r²SCAN predicts that interstitial tantalum atom at a 90° Shockley partial dislocation in Si (No. 227) (Burgers vector 1/6⟨112⟩, line along ⟨110⟩, glide plane (111), core structure: glide set, with the single-period reconstruction, one defect per 15.4 Å of line) (remark: this method missed its lab check; the clean core has a lower form, which was corrected for) has a binding energy to the dislocation in charge state 0 (positive = attractive) of 0.88 eV and a binding energy to the dislocation in charge state +1 (positive = attractive) of 0.94 eV.
r²SCAN predicts that substitutional Ti on the Ga site at a perfect basal ⟨a⟩ screw dislocation in GaN (No. 186) (Burgers vector 1/3⟨11-20⟩, line along ⟨11-20⟩, core structure: shuffle set, in the middle of a six-membered ring, one defect per 12.7 Å of line) (remark: this method missed its lab check in Si) has a binding energy to the dislocation in charge state +1 (positive = attractive) of 0.57 eV.
dielectric-dependent r2SCAN hybrid on r2SCAN geometries gives N on As's site at the As core of the 30° Shockley partial in GaAs (F-43m) (Burgers vector 1/6⟨112⟩, line along ⟨110⟩, glide plane (111), core structure: glide set, with its core atoms paired along the line, one defect per 16.0 Å of line) (remark: the same calculation in r2SCAN missed its lab check in Si; includes the potential of a charged line, which depends on the cell) an Eb to the dislocation (Eb > 0 attractive), EF at midgap, q_core = -2, q_bulk = 0 of 0.81 eV.
dielectric-dependent r2SCAN hybrid on r2SCAN geometries gives interstitial hydrogen at the 30° Shockley partial with an phosphorus core in GaP (No. 216) (Burgers vector 1/6⟨112⟩, line along ⟨110⟩, glide plane (111), core structure: glide set, with its core atoms paired along the line, one defect per 15.4 Å of line) (remark: the same calculation in r2SCAN missed its lab check in Si; includes the potential of a charged line, which depends on the cell) an Eb to the dislocation (Eb > 0 attractive), EF at midgap, q_core = -1, q_bulk = +1 of 1.93 eV.
r2SCAN on PBEsol geometries predicts that Ni_Pt at the 60° 1/2⟨110⟩ dislocation in Pt (No. 225) (b = 1/2⟨110⟩, ξ ∥ ⟨110⟩, (111) glide plane, defect repeated periodically every 8.3 Å along the line) (remark: this method missed its lab check in other metals; relaxed with another moment than this method's) has a binding energy to the dislocation (positive = attractive) of 0.05 eV.
dielectric-dependent r2SCAN hybrid on r2SCAN geometries gives interstitial Ni at the Si core of the Frank partial of vacancy type in SiC (P63mc) (4H polytype, Burgers vector 1/4[0001], line along ⟨11-20⟩, fault plane (0001), lowest core structure found, one defect per 12.3 Å of line) (remark: the same calculation in r2SCAN missed its lab check in Si; the clean core has a lower form, which was corrected for; the core shifts or is rebuilt, so it depends on the defects' spacing) an Eb to the dislocation (Eb > 0 attractive), EF at midgap, q_core = +1, q_bulk = 0 of 2.41 eV.
dielectric-dependent r2SCAN hybrid on r2SCAN geometries predicts that Cd_In at the P core of the 90° Shockley partial dislocation in InP (No. 216) (Burgers vector 1/6⟨112⟩, line along ⟨110⟩, glide plane (111), core structure: glide set, with the double-period reconstruction, one defect per 16.7 Å of line) (remark: the same calculation in r2SCAN missed its lab check in Si; includes the potential of a charged line, which depends on the cell) has a binding energy to the dislocation in charge state -1 (positive = attractive) of 0.61 eV.
HSE06 on r2SCAN geometries predicts that the O vacancy at the threading edge (a-type) dislocation in ZnO (P63mc) (Burgers vector 1/3⟨11-20⟩, line along [0001], glide plane (1-100), core structure: 8 ring, one defect per 10.4 Å of line) (remark: the same calculation in r2SCAN missed its lab check in Si) has a dislocation binding energy for a Fermi level 0.21 eV above the valence band maximum, positive if attractive of 2.02 eV and a dislocation binding energy for a Fermi level 2.45 eV above the valence band maximum, positive if attractive of 1.39 eV.
HSE06 on r2SCAN geometries predicts that B_Al at the Al core of the 90° Shockley partial dislocation in AlAs (No. 216) (Burgers vector 1/6⟨112⟩, line along ⟨110⟩, glide plane (111), core structure: glide set, with the double-period reconstruction, one defect per 16.1 Å of line) (remark: the same calculation in r2SCAN missed its lab check in Si) has a binding energy to the dislocation in charge state 0 (positive = attractive) of 0.59 eV.
HSE06 on r2SCAN geometries gives interstitial Li at the B core of the 90° Shockley partial in BAs (F-43m) (Burgers vector 1/6⟨112⟩, line along ⟨110⟩, glide plane (111), core structure: glide set, with the double-period reconstruction, one defect per 13.5 Å of line) (remark: the same calculation in r2SCAN missed its lab check in Si; includes the potential of a charged line, which depends on the cell) a binding energy to the dislocation in charge state +1 (positive = attractive) of 1.03 eV.
RPBE on PBEsol geometries gives mixed 1/2⟨111⟩ dislocation (character angle 71°) with an O interstitial in Nb (No. 229) (b = 1/2⟨111⟩, ξ ∥ ⟨111⟩, (110) glide plane, defect repeated periodically every 8.5 Å along the line) (remark: the same calculation in r2SCAN missed its lab check in other metals) a binding energy to the dislocation (positive = attractive) of 0.18 eV.
r²SCAN gives Fe on Ga's site at the Ga core of the 30° Shockley partial in GaSb (F-43m) (Burgers vector 1/6⟨112⟩, line along ⟨110⟩, glide plane (111), core structure: glide set, with its core atoms paired along the line, one defect per 17.3 Å of line) (remark: this method missed its lab check in Si; includes the potential of a charged line, which depends on the cell) a binding energy to the dislocation in charge state -1 (positive = attractive) of 0.14 eV.